## cluster of 3 Ni atoms on a MoS2 monolayer, lowest form found, unreacted with the surface
r2SCAN+rVV10 results
remark: this method missed its lab check
per-atom dissociation energy of the supported cluster into isolated adatoms: 0.09 eV
energy required to detach a single atom from the cluster onto the bare surface as an isolated adatom: 0.20 eV
E_form per atom (vs. bulk metal): 1.49 eV
binding energy per atom relative to free atoms (positive = bound): 3.36 eV

## the gas-phase dissociation CF2Cl2 → CF2Cl + Cl
B2GP-PLYP-D3(BJ)//ωB97X-D3(BJ) results
remark: not checked against measurements
BDE(0 K): 3.33 eV

## α-cristobalite SiO2(101) with 4.9 single silanols per nm², reaction O-H* + SiMe3(NHSiMe3) → O-SiMe3* + SiMe3(NH2) (first ligand exchange), 1.63 nm² cell
r2SCAN+rVV10 results
difference in zero-point energy between the transition state and the adsorbed state: 0.05 eV
change in the transition-state energy on including ZPE, versus separated reactants: 0.09 eV
ZPE shift of the initial-state adsorption energy (before reaction): 0.04 eV
ZPE(separated products) − ZPE(separated reactants): 0.03 eV

## BCl3 adsorbed on amine-functionalized monoclinic HfO2(001) with bridging NH2 and bridging OH at 3.8 and 3.8 per nm², respectively, coverage 0.95 per nm², intact
r2SCAN+rVV10 results
remark: the surface is metastable, as it has a lower form
substrate deformation energy E_def,sub: 1.29 eV
deformation energy of the adsorbate: 2.26 eV
ΔE_int of the deformed adsorbate and slab: -5.20 eV
ΔE_c,nl on adsorption (nonlocal dispersion term): -0.43 eV
ZPE change on adsorption: 0.03 eV
largest harmonic wavenumber of the adsorbed species: 1027 cm^-1

## amorphous In-Ga-Zn oxide (In:Ga:Zn = 4:1:1), O atom (bonded to 4 In; 3.04 Å from the defect) at an O vacancy holding one H (charge +1; as H on metal; the missing O was bonded to 2 In, 1 Ga and 1 Zn; nearest metals In at 2.1 Å, Ga at 2.1 Å, In at 2.2 Å, Zn at 2.4 Å and Zn at 3.4 Å)
HSE06 on r2SCAN geometries results
remark: such values missed their lab check; a learned potential made the glass
NQCC C_Q for ¹⁷O: 2.64 MHz

## dissociative electron attachment to gas-phase Co(CO)2(NO)(N2) producing Co(CO)(NO)(N2)⁻ and CO
ωB97M-V//ωB97X-D3(BJ) results
remark: not checked against measurements; the double hybrid and the other functionals disagree; spin-contaminated
0 K thermochemical limit for the reaction: -0.04 eV

## dimer-reconstructed Si(100)-(2×1) surface with each dimer atom capped by one Cl, etch step (*Si)2SiCl2 + HCl(g) → (*Si)SiCl3 + *SiH (HCl breaking the Si-Si back bond; once the site has reacted with 1 Cl2), 1.18 nm² cell
transition-state theory on HSE06-D3(BJ)//r2SCAN+rVV10 with a CCSD(T) cluster correction results
remark: r2SCAN+rVV10 missed its lab check on barriers; includes the strain of a crowded layer
log10 of the rate in s⁻¹ at which a free site reacts over the barrier with the gas at 1 Torr, 25 °C: -26.7
log10 of the rate in s⁻¹ at which a free site reacts over the barrier with the gas at 1 Torr, 250 °C: -14.2
log10 of the rate in s⁻¹ at which a free site reacts over the barrier with the gas at 1 Torr, 600 °C: -7.4
base-10 logarithm of the forward rate constant in s⁻¹ at 25 °C, with the adsorbed state as the initial state: -20.4
base-10 logarithm of the forward rate constant in s⁻¹ at 250 °C, with the adsorbed state as the initial state: -7.0

## Mo-Al compound MoAl5 in No. 182, r2SCAN structure
r2SCAN with spin–orbit coupling + Boltzmann transport with a constant mean free path results
remark: the same calculation in r2SCAN missed its lab check; a component's sign depends on the scattering that is assumed
low-field ordinary Hall constant at 295 K for a field applied along the a direction (positive if hole-like): -6.29 ×10⁻¹⁰ m³/C
low-field ordinary R_H (295 K, H ∥ c): 0.295 ×10⁻¹⁰ m³/C
ordinary Hall coefficient R_0 in the weak-field limit at 295 K, averaged over directions (negative for electron-like carriers): -4.09 ×10⁻¹⁰ m³/C

## amorphous In-Ga-Zn oxide (In:Ga:Zn = 10:1:1), O atom (bonded to 4 In; 3.79 Å from the defect) at an O vacancy holding one H (charge +1; as H on metal; the missing O was bonded to 3 In; nearest metals In at 2.0 Å, In at 2.3 Å, In at 2.4 Å, In at 3.1 Å and In at 3.6 Å)
LAK on r2SCAN geometries results
remark: such values missed their lab check; a learned potential made the glass
NQCC C_Q for ¹⁷O: -2.70 MHz

## gas-phase dissociation MoO2(OMe)⁻ → MoO(OMe)⁻ + O
ωB97M-V//ωB97X-D3(BJ) results
remark: not checked against measurements
energy of dissociation at 0 K: 7.03 eV

## interstitial C at the 104° (2 -3 5)/(-1 0 -1) asymmetric grain boundary in MnP-type NiSi, site ranked 133 of 147 from the most stable by a learned potential, 0.79 solute atoms per nm²
DFT (r2SCAN) results
remark: not checked against measurements; may depend on the cell's size
segregation energy relative to the most stable site in bulk NiSi (negative if bound): 0.29 eV

## gas-phase reaction MoCpH(CO)3 + H2 → MoH2(CO)3 + CpH
CCSD(T)//PBE0-D3(BJ) results
remark: not checked against measurements; the saddle lies below the separated products; oxidative addition wasn't searched
enthalpy of activation, ΔH‡, at T = 298 K for a single step, with separated reactants as the zero of enthalpy: 262.6 kJ mol⁻¹

## a parallel bilayer of WS2 midway between AbA BcB and AbA CaC stacking, under a vertical pressure of 8 GPa, sites lettered from the bottom, anions in capitals
rev-vdW-DF2 results
remark: not checked against measurements; sensitive to the choice of valence shells
GSFE (enthalpy) w.r.t. AbA BcB stacking: 59.29 meV per unit cell
perpendicular distance between facing atomic planes of neighbouring layers: 2.654 angstrom

## free pair of neutral fluorine and lutetium atoms, lowest electronic state found, spin-unrestricted
scalar-relativistic r2SCAN results
spin-squared expectation value ⟨S²⟩ at 1.1 Å: 0.00
spin-squared expectation value ⟨S²⟩ at 1.2 Å: 0.00
spin-squared expectation value ⟨S²⟩ at 1.3 Å: 0.00
spin-squared expectation value ⟨S²⟩ at 1.4 Å: 0.00
spin-squared expectation value ⟨S²⟩ at 1.5 Å: 0.00
spin-squared expectation value ⟨S²⟩ at 1.6 Å: 0.00

## hydrogenated amorphous silicon carbon nitride (SiCN:H) with 39 at.% H (model composition Si36N22C28H54), reaction Si-CH3 + CH3OH → Si-OCH3 + CH4 of one molecule with one Si-CH3 bond, at one 1.87 Å bond picked as typical, with the attacked Si bonded to 1 H and 3 C, and the leaving C to 3 H and 1 Si at angles of 105°, 113° and 114° to the bond
r2SCAN on r2SCAN+rVV10 geometries results
remark: barely checked against measurements; the glass is a bond-switching model; probably about 0.2 eV too low, to judge by coupled cluster on molecules
saddle-point energy (isolated molecule + pristine glass taken as zero): 2.20 eV
activation energy E_a from the lowest-energy pre-reaction state at the bond: 2.53 eV

## reaction of In(CH3)3 with CH3OH to form In(CH3O)(CH3)2 and CH4 in the gas phase
ωB97X-D3(BJ) results
entropy of reaction at 298 K and 1 bar: -27.9 J/(mol K)
zero-point energy correction to the reaction enthalpy: 0.3 kJ mol⁻¹

## free pair of neutral calcium and lead atoms, lowest electronic state found
scalar-relativistic r2SCAN results
energy of the next electron configuration found above the lowest at 0.45 Å separation: 0.99 eV
energy of the next electron configuration found above the lowest at 0.6 Å separation: 0.03 eV
energy of the next electron configuration found above the lowest at 0.8 Å separation: 0.77 eV
energy of the next electron configuration found above the lowest at 0.9 Å separation: 0.40 eV
energy of the next electron configuration found above the lowest at 1.1 Å separation: 0.11 eV
energy of the next electron configuration found above the lowest at 1.2 Å separation: 0.43 eV

## β-Sn (101)[010] symmetric tilt grain boundary
DFT (r2SCAN) results
remark: r2SCAN puts another bulk phase lower
nearest-neighbor Sn-Sn distance: 2.93 angstrom

## gaseous Ga(SiH3)2⁻, anion of: bis(silyl)gallium
ωB97M-V//ωB97X-D3(BJ) results
spin multiplicity of the ground state: 1

## adsorbed SiHCl3 on the Si-terminated (111) surface of C54-phase TiSi2 at a preadsorbed Si coverage of 8.8 atoms nm⁻², 1.36 nm² cell
RPBE//rev-vdW-DF2 results
remark: the same calculation in rev-vdW-DF2 missed its lab check on clean surfaces
E_ads (negative if bound): 0.24 eV

## SiH3(NiPr2) on unpassivated, bare Mo(110), coverage 0.89 per nm², intact
r2SCAN+rVV10 results
remark: this method missed its lab check; at best metastable, as a reacted form is lower in r2SCAN+rVV10
adsorption energy E_ads (negative = exothermic): -3.18 eV

## clean W(110), reaction Hf(NMe2)4 → C8H23HfN4* + H* (by C-H scission; Hf(NMe2)4 = tetrakis(dimethylamido)hafnium) at a full inhibitor layer of (diethylamino)trimethylsilane (bound by SiMe3(NEt2) → SiC7H18N* + ½ H2; 2.0 per nm²), less one molecule per cell,, 1.48 nm² cell, gas at 10 Pa
transition-state theory on r2SCAN+rVV10 results
remark: not checked against measurements; an unconfirmed saddle; with estimated vibrations
Arrhenius activation energy for reaction from the adsorbed state (250 °C): 0.21 eV
log10 A (s⁻¹), reaction from the adsorbed state, 250 °C: 13.1
log10 of the rate constant from the adsorbed state in s⁻¹ at 250 °C: 11.1
base-10 logarithm of the reverse rate coefficient in s⁻¹ at 250 °C: 0.8
log10 of the reaction probability per impingement at T = 250 °C: 0.0

## clean Ru(0001), reaction MoO2Cl2 → MoO2Cl* + Cl* at a full inhibitor layer of acetylacetone (enol) (bound by Hacac → C5H7O2* + ½ H2; 2.5 per nm²), less one molecule per cell,, 1.57 nm² cell
optB88-vdW//r2SCAN+rVV10 results
remark: not checked against measurements
reaction energy with the products still adsorbed, referenced to the separated reactants: -3.04 eV

## gas-phase abstraction Pt(MeCp)(CH3)3 + Cl → Pt(MeCp)(CH2)(CH3)2 + HCl
ωB97M-V//ωB97X-D3(BJ) results
remark: this method missed its lab check on transition metals' reaction enthalpies
reaction enthalpy ΔH_r (298 K): -13.9 kJ mol⁻¹
Δ_rG(100 °C, 1 bar): -24.1 kJ mol⁻¹
Δ_rG(200 °C, 1 bar): -27.3 kJ mol⁻¹
Δ_rG(300 °C, 1 bar): -30.6 kJ mol⁻¹
Δ_rG(400 °C, 1 bar): -34.0 kJ mol⁻¹

## dissociation of cyclo[CH(CH2CH3)CH2CH2CH2CH2]* into cyclo[C(CH2CH3)CH2CH2CH2CH2]* and H* on the Ni-terminated (100) slab of δ-Ni2Si (b < a < c)
RPBE//rev-vdW-DF2 results
remark: the reactant is unbound in this method, so this means little
E_a from the adsorbed reactant: 1.25 eV

## O-terminated TiN(111) (1 ML of O on the sites of the next N layer, with H on one third of the O atoms), surface O atom (bonded to 3 Ti; 0.1 Å below the adsorbate-free surface's top heavy atom) beside reacted 1,3-dimethylimidazol-2-ylidene (turned into C5H9N2 (with H from the slab, with no bond to the surface)), coverage 1.08 per nm²
r2SCAN on r2SCAN+rVV10 geometries results
remark: an idealized termination; other products may be lower; the hole is probably overscreened in this small cell
final-state Bader charge of O, including the core-hole charge: -0.81 e

## a-In-Ga-Zn-O (In:Ga:Zn = 1:4:1) containing an F_i defect, charge -1, as a fluoride ion, with F bonded to Zn at 2.06 Å, Zn at 2.14 Å, In at 2.20 Å
DFT (r2SCAN) results
remark: a learned potential made the glass
wavenumber of the highest harmonic normal mode of the defect in a frozen host: 382 cm^-1
q_Bader of that F: -0.79 e

## Zr(NEtMe)4 adsorbed on bare monoclinic ZrO2(-111), coverage 0.75 per nm², intact
r2SCAN+rVV10 results
remark: not checked against measurements
adsorption energy E_ads (negative = exothermic): -3.60 eV

## gas-phase reaction SiH2Et2 → SiH2Et + Et
PBE0-D3(BJ) results
BDE_298: 342.3 kJ mol⁻¹
reaction entropy at 298 K and 1 bar: 196 J/(mol K)

## amorphous ternary oxide containing indium and zinc in a mole ratio of 1 to 3, Zn atom (neighbours O at 1.94, 1.96 and 2.03 Å; H at 1.64 Å; nearest metal Zn at 2.79 Å; 1.64 Å from the defect) at an O vacancy holding two H (charge 0; as two H on metals; the missing O was bonded to 2 In and 2 Zn; nearest metals Zn at 1.9 Å, Zn at 2.3 Å, In at 2.4 Å, In at 2.6 Å and Zn at 2.7 Å)
r2SCAN ΔSCF results
remark: not checked against measurements; a learned potential made the glass; includes a lasting rearrangement of the glass
Zn 2p BE shift vs. mean Zn BE of the defect-free film: 0.16 eV

## GeS2 glass, reaction Ge-S + H2O → Ge-OH + H-S of one molecule with one Ge-S bond, at one 2.26 Å bond picked as typical, with the attacked Ge bonded to 4 S, and the leaving S to 2 Ge at an angle of 82° to the bond
r2SCAN+rVV10 results
remark: this method missed its lab check on reaction energies; a learned potential made the glass
ΔE_rxn (vs. free molecule + empty glass, negative = favourable): 0.08 eV

## a-SiOₓ (x = 1.75, Si40O70 model), reaction Si-O + NH3 → Si-NH2 + H-O of one molecule with one Si-O bond, at one 1.63 Å bond picked as typical, with the attacked Si bonded to 3 O and 1 Si, and the leaving O to 2 Si at an angle of 147° to the bond, at the transition state
r2SCAN+rVV10 results
remark: the glass is a bond-switching model; the attacked bond doesn't fully break
attacked-Si Bader charge: 2.44 e
atoms-in-molecules (AIM) net charge of the leaving oxygen: -1.50 e
net atomic charge of the molecule's N from Bader analysis: -1.56 e
q_Bader(transferred H): 0.59 e